Calculations on the reaction Pt(acac)* + H* → Pt* + Hacac* on Pt(111) (Hacac: acetylacetone (enol), acac: acetylacetonate) with harmonic transition-state theory on RPBE//rev-vdW-DF2 (remark: the saddle is only one stage's, and another may be higher; DFT didn't follow the whole path) yield a log10 of the forward rate constant in s⁻¹ at 200 °C, per site at unit coverages of -4.3, a log10 of the forward rate constant in s⁻¹ at 300 °C, per site at unit coverages of -1.6, a log10 of the forward rate constant in s⁻¹ at 400 °C, per site at unit coverages of 0.3 and a log10 kb (s⁻¹ per site, unit coverages) at 300 °C of 10.8.
Calculations on cleavage of hydrogen from surface-bound Ta(C2H5)F4, with Ta(C2H4)F4 and H both staying adsorbed, on Al3Ta(110) terminated by aluminum with harmonic transition-state theory on rev-vdW-DF2 (remark: this method missed its lab check on barriers; the barrier may be too low, as DFT didn't follow the whole path) yield a log₁₀ of the forward rate constant kf (s⁻¹) at 200 °C of 5.3, a log₁₀ of the forward rate constant kf (s⁻¹) at 300 °C of 6.6, a log₁₀ of the forward rate constant kf (s⁻¹) at 400 °C of 7.5 and a log10 kb (s⁻¹ per site, unit coverages) at 300 °C of 8.4.
Calculations on the reaction SiHSiH* → 2 SiH* on Mo(321) with harmonic transition-state theory on optB88-vdW//rev-vdW-DF2 (remark: the same calculation in rev-vdW-DF2 missed its lab check on barriers) yield a log₁₀ of the forward rate constant kf (s⁻¹) at 200 °C of 8.9, a log₁₀ of the forward rate constant kf (s⁻¹) at 300 °C of 9.6, a log₁₀ of the forward rate constant kf (s⁻¹) at 400 °C of 10.1 and a log10 kb (s⁻¹ per site, unit coverages) at 300 °C of 7.5.
Calculations on the conversion of adsorbed CHC(O)CHO and adsorbed oxygen into adsorbed CHC(O)CO and adsorbed OH on Cu(111) with harmonic transition-state theory on optB88-vdW//rev-vdW-DF2 (remark: the same calculation in rev-vdW-DF2 missed its lab check on barriers) yield a log10 of the forward rate constant in s⁻¹ at 200 °C, per site at unit coverages of 5.1, a log10 of the forward rate constant in s⁻¹ at 300 °C, per site at unit coverages of 6.5, a log10 of the forward rate constant in s⁻¹ at 400 °C, per site at unit coverages of 7.5 and a log10 kb (s⁻¹ per site, unit coverages) at 300 °C of 6.1.